Simulation summary

Task: estimate the DFT (r2SCAN) result for TiPt6In [P4/mmm].
Answer: formation energy from the elements -0.72 eV per atom